Computed values

Compound, System, Theory, Remark, Result
beta-Ga2O3 (C2/m) containing 3.2×10²¹ manganese atoms per cubic centimeter in place of 8.33% of its gallium atoms, "periodic array of neutral dopants, site beside 6 O, at the undoped r2SCAN lattice, site symmetry m, no spin-orbit coupling", r2SCAN, "not checked against measurements; another form is close in energy, and other methods may prefer it", "doping-induced energy shift of the lowest VBM sublevel, majority spin -0.131 eV; spectral weight of the lowest level of the split valence band edge (majority spin) 14 %; majority-spin VB edge shift (doped − undoped), second-lowest split level 0.000 eV; share of the valence-band-edge spectral weight in its second-lowest split component (majority spin) 78 %"
"InAlP2 (P-4m2) with Ge replacing 1.56% of the P atoms, i.e. 3.4×10²⁰ Ge atoms per cm³", "ordered alloy, periodic array of neutral dopants, at the undoped r2SCAN lattice, no spin-orbit coupling", TASK on r²SCAN geometries, not checked against measurements, "doping-induced energy shift of the lowest VBM sublevel, majority spin -0.193 eV; spectral weight of the lowest level of the split valence band edge (majority spin) 15 %; majority-spin VB edge shift (doped − undoped), second-lowest split level 0.079 eV; share of the valence-band-edge spectral weight in its second-lowest split component (majority spin) 43 %; doping-induced shift of the third-lowest split valence-band-edge level (majority spin) 0.133 eV; spectral weight of level 3 (third-lowest in energy) of the split valence band edge, majority spin 35 %"
beta-Ga2O3 (C2/m) containing 1.6×10²¹ phosphorus atoms per cubic centimeter in place of 4.17% of its gallium atoms, "periodic array of neutral dopants, site beside 4 O, at the undoped r2SCAN lattice, site symmetry m, no spin-orbit coupling", r2SCAN, "not checked against measurements; another form is close in energy, and other methods may prefer it", shift caused by doping in the lowest of the levels split from the top of the valence band -0.053 eV; spectral weight of the lowest sublevel of the split valence band edge 11 %; doping shift ΔEv of the second-lowest-energy component of the split VB edge 0.010 eV; weight of the second-lowest split VBM level in the spectral function 70 %
W-site-doped 2H-WSe2 (P63/mmc) with an atomic ratio Zr/(W + Zr) of 4.17% (6.7×10²⁰ cm⁻³), "bulk layered crystal, periodic array of neutral dopants, at the undoped r2SCAN+rVV10 lattice, no spin-orbit coupling", TASK on r²SCAN+rVV10 geometries, not checked against measurements; its carriers are neither clearly free nor bound; the valence band edge is ill-defined, shift caused by doping in the lowest of the levels split from the top of the valence band -0.549 eV; spectral weight of the lowest sublevel of the split valence band edge 14 %; doping shift ΔEv of the second-lowest-energy component of the split VB edge 0.152 eV; weight of the second-lowest split VBM level in the spectral function 84 %
SiGe (F-43m) at 6.25% Mg occupancy of the Ge site (1.5×10²¹ Mg atoms per cm³), "ordered alloy, periodic array of neutral dopants, at the undoped r2SCAN lattice, no spin-orbit coupling", LAK on r²SCAN geometries, not checked against measurements, shift caused by doping in the lowest of the levels split from the top of the valence band -0.719 eV; spectral weight of the lowest sublevel of the split valence band edge 24 %; doping shift ΔEv of the second-lowest-energy component of the split VB edge 0.455 eV; weight of the second-lowest split VBM level in the spectral function 72 %
Mo-site-doped 2H-MoSe2 (P63/mmc) with an atomic ratio Mn/(Mo + Mn) of 4.17% (6.7×10²⁰ cm⁻³), "bulk layered crystal, periodic array of neutral dopants, at the undoped r2SCAN+rVV10 lattice, site symmetry mm2, no spin-orbit coupling", TASK on r²SCAN+rVV10 geometries, "not checked against measurements; another form is close in energy, and other methods may prefer it; the valence band edge is ill-defined", "doping-induced energy shift of the lowest VBM sublevel, majority spin -0.194 eV; spectral weight of the lowest level of the split valence band edge (majority spin) 59 %; majority-spin VB edge shift (doped − undoped), second-lowest split level 0.200 eV; share of the valence-band-edge spectral weight in its second-lowest split component (majority spin) 25 %; doping-induced shift of the third-lowest split valence-band-edge level (majority spin) 0.592 eV; spectral weight of level 3 (third-lowest in energy) of the split valence band edge, majority spin 12 %"
InAs (F-43m) at 6.25% Sn occupancy of the As site (1.1×10²¹ Sn atoms per cm³), "periodic array of neutral dopants, at the undoped r2SCAN+rVV10 lattice, no spin-orbit coupling", r2SCAN, not checked against measurements, shift caused by doping in the lowest of the levels split from the top of the valence band -0.572 eV; spectral weight of the lowest sublevel of the split valence band edge 18 %; doping shift ΔEv of the second-lowest-energy component of the split VB edge 0.298 eV; weight of the second-lowest split VBM level in the spectral function 80 %
AlP (F-43m) with Mg on 6.25% of the Al sites (1.5×10²¹ cm⁻³), "periodic array of neutral dopants, at the undoped r2SCAN lattice, no spin-orbit coupling", r2SCAN, not checked against measurements, shift caused by doping in the lowest of the levels split from the top of the valence band -0.514 eV; spectral weight of the lowest sublevel of the split valence band edge 9 %; doping shift ΔEv of the second-lowest-energy component of the split VB edge 0.120 eV; weight of the second-lowest split VBM level in the spectral function 90 %
Fd-3m diamond doped to a level of 5.5×10²¹/cm³ by replacing 3.12% of its C with Te, "periodic array of neutral dopants, at the undoped r2SCAN lattice, site symmetry 3m, no spin-orbit coupling", TASK on r²SCAN geometries, "not checked against measurements; another form is close in energy, and other methods may prefer it; its carriers are neither clearly free nor bound", shift caused by doping in the lowest of the levels split from the top of the valence band 0.092 eV; spectral weight of the lowest sublevel of the split valence band edge 56 %; doping shift ΔEv of the second-lowest-energy component of the split VB edge 0.192 eV; weight of the second-lowest split VBM level in the spectral function 28 %
W-site-doped 2H-WS2 (P63/mmc) with an atomic ratio Zr/(W + Zr) of 4.17% (7.7×10²⁰ cm⁻³), "bulk layered crystal, periodic array of neutral dopants, at the undoped r2SCAN+rVV10 lattice, no spin-orbit coupling", r²SCAN on r²SCAN+rVV10 geometries, "not checked against measurements; its carriers just fill a band of the ordered array, and might be free in a random alloy", shift caused by doping in the lowest of the levels split from the top of the valence band -0.748 eV; spectral weight of the lowest sublevel of the split valence band edge 9 %; doping shift ΔEv of the second-lowest-energy component of the split VB edge 0.134 eV; weight of the second-lowest split VBM level in the spectral function 89 %
"Ge-doped MgZnO2 (Pmc2₁), 6.25% Ge_Zn, 1.3×10²¹ cm⁻³", "ordered alloy, periodic array of neutral dopants, at the undoped r2SCAN lattice, site symmetry m, no spin-orbit coupling", HSE06 on r²SCAN geometries, "not checked against measurements; another form is close in energy, and other methods may prefer it", shift caused by doping in the lowest of the levels split from the top of the valence band -0.243 eV; spectral weight of the lowest sublevel of the split valence band edge 14 %; doping shift ΔEv of the second-lowest-energy component of the split VB edge 0.053 eV; weight of the second-lowest split VBM level in the spectral function 66 %
HfS2 (P-3m1) with As on 2.08% of the S sites (6.2×10²⁰ cm⁻³), "bulk layered crystal, periodic array of neutral dopants, at the undoped r2SCAN+rVV10 lattice, no spin-orbit coupling", LAK on r²SCAN+rVV10 geometries, not checked against measurements; the valence band edge is ill-defined, "energy of the lowest minority-spin VBM-derived level relative to the undoped VBM -0.135 eV; lowest Ev sublevel spectral weight (minority spin) 54 %; energy shift on doping of the second-lowest component of the split valence band maximum in the minority-spin channel 0.062 eV; share of the valence-band-edge spectral weight in its second-lowest split component (minority spin) 21 %; shift of the third-lowest sublevel of the split valence band maximum upon doping, minority-spin channel 0.964 eV; relative spectral weight of the third-lowest level of the split VB edge, minority spin 17 %"
"Ga-site-doped GaN (P63mc, [Ca]/([Ca]+[Ga]) = 6.25%, N_Ca = 2.7×10²¹ cm⁻³)", "periodic array of neutral dopants, at the undoped r2SCAN lattice, no spin-orbit coupling", LAK on r²SCAN geometries, not checked against measurements; the valence band edge is ill-defined, energy of the lowest minority-spin VBM-derived level relative to the undoped VBM -0.091 eV; lowest Ev sublevel spectral weight (minority spin) 64 %; energy shift on doping of the second-lowest component of the split valence band maximum in the minority-spin channel 0.349 eV; share of the valence-band-edge spectral weight in its second-lowest split component (minority spin) 29 %
4H-SiC (space group P6₃mc) in which O replaces 6.25% of the Si atoms (3.0×10²¹ cm⁻³), "periodic array of neutral dopants, site beside 4 C (quasi-cubic), at the undoped r2SCAN lattice, site symmetry m, no spin-orbit coupling", LAK on r²SCAN geometries, "not checked against measurements; the structure may be peculiar to so small a cell; another form is close in energy, and other methods may prefer it; the valence band edge is ill-defined", shift caused by doping in the lowest of the levels split from the top of the valence band -0.396 eV; spectral weight of the lowest sublevel of the split valence band edge 14 %; doping shift ΔEv of the second-lowest-energy component of the split VB edge -0.324 eV; weight of the second-lowest split VBM level in the spectral function 8 %; doping-induced shift of the third-lowest level into which the valence band edge splits 0.006 eV; spectral weight of the third-lowest VBM-derived level 30 %
cubic SrTiO3 (Pm-3m) doped with Si on 3.7% of the Ti sites (6.2×10²⁰ cm⁻³), "periodic array of neutral dopants, at the undoped r2SCAN lattice, no spin-orbit coupling", TASK on r²SCAN geometries, not checked against measurements, shift caused by doping in the lowest of the levels split from the top of the valence band -0.016 eV; spectral weight of the lowest sublevel of the split valence band edge 37 %; doping shift ΔEv of the second-lowest-energy component of the split VB edge 0.080 eV; weight of the second-lowest split VBM level in the spectral function 61 %
Fd-3m germanium host with zinc impurities at 3.12% occupancy of the Ge site (1.4×10²¹ cm⁻³), "periodic array of neutral dopants, at the undoped r2SCAN lattice, no spin-orbit coupling, conduction band edge taken at L", r2SCAN, not checked against measurements, shift caused by doping in the lowest of the levels split from the top of the valence band -0.949 eV; spectral weight of the lowest sublevel of the split valence band edge 9 %; doping shift ΔEv of the second-lowest-energy component of the split VB edge 0.321 eV; weight of the second-lowest split VBM level in the spectral function 89 %
2H-MoS2 (P63/mmc) with Hf on 4.17% of the Mo sites (7.7×10²⁰ cm⁻³), "bulk layered crystal, periodic array of neutral dopants, at the undoped r2SCAN+rVV10 lattice, no spin-orbit coupling", TASK on r²SCAN+rVV10 geometries, "not checked against measurements; its carriers just fill a band of the ordered array, and might be free in a random alloy", shift caused by doping in the lowest of the levels split from the top of the valence band -0.687 eV; spectral weight of the lowest sublevel of the split valence band edge 11 %; doping shift ΔEv of the second-lowest-energy component of the split VB edge 0.133 eV; weight of the second-lowest split VBM level in the spectral function 87 %
3C-SiC crystal (F-43m) with 3.0×10²¹ sulfur atoms per cubic centimeter incorporated on 6.25% of its silicon sites, "periodic array of neutral dopants, at the undoped r2SCAN lattice, site symmetry 3m, no spin-orbit coupling", HSE06 on r²SCAN geometries, "not checked against measurements; another form is close in energy, and other methods may prefer it", shift caused by doping in the lowest of the levels split from the top of the valence band -0.143 eV; spectral weight of the lowest sublevel of the split valence band edge 62 %; doping shift ΔEv of the second-lowest-energy component of the split VB edge 0.053 eV; weight of the second-lowest split VBM level in the spectral function 21 %; doping-induced shift of the third-lowest level into which the valence band edge splits 0.958 eV; spectral weight of the third-lowest VBM-derived level 8 %
W-site-doped 2H-WS2 (P63/mmc) with an atomic ratio Mn/(W + Mn) of 4.17% (7.7×10²⁰ cm⁻³), "bulk layered crystal, periodic array of neutral dopants, at the undoped r2SCAN+rVV10 lattice, site symmetry mm2, no spin-orbit coupling", TASK on r²SCAN+rVV10 geometries, "not checked against measurements; another form is close in energy, and other methods may prefer it; the valence band edge is ill-defined", "doping-induced energy shift of the lowest VBM sublevel, majority spin -0.303 eV; spectral weight of the lowest level of the split valence band edge (majority spin) 48 %; majority-spin VB edge shift (doped − undoped), second-lowest split level 0.155 eV; share of the valence-band-edge spectral weight in its second-lowest split component (majority spin) 27 %; doping-induced shift of the third-lowest split valence-band-edge level (majority spin) 0.557 eV; spectral weight of level 3 (third-lowest in energy) of the split valence band edge, majority spin 21 %"
3C-SiC crystal (F-43m) with 1.5×10²¹ oxygen atoms per cubic centimeter incorporated on 3.12% of its silicon sites, "periodic array of neutral dopants, at the undoped r2SCAN lattice, site symmetry mm2, no spin-orbit coupling", LAK on r²SCAN geometries, not checked against measurements, "energy of the lowest minority-spin VBM-derived level relative to the undoped VBM -0.082 eV; lowest Ev sublevel spectral weight (minority spin) 31 %; energy shift on doping of the second-lowest component of the split valence band maximum in the minority-spin channel 0.036 eV; share of the valence-band-edge spectral weight in its second-lowest split component (minority spin) 30 %; shift of the third-lowest sublevel of the split valence band maximum upon doping, minority-spin channel 0.167 eV; relative spectral weight of the third-lowest level of the split VB edge, minority spin 26 %"